Simulation summary

We ran PBEsol on ordered CdS0.6Se0.4 [R3m] and found that its formation energy is -0.59 eV/atom.